First-principles data

compound	symmetry	theory	K_0 [GPa]
Hf2Zr3N5	I4/mmm	SevenNet-0 (machine-learned potential)	271